First-principles data

Formula	System	Theory	Remark	⟨B–X–B⟩ angle (B = octahedral cation, X = bridging anion) [°]
perovskite SrTiO3 with 4 Ca for Sr in 8 formula units	one quasi-random cell, stress-free, space group Pmm2, pseudocubic axes a ≤ b ≤ c	r2SCAN+rVV10	not checked against measurements; the perovskite cell's tilts and polarity may come from its cation order	160.9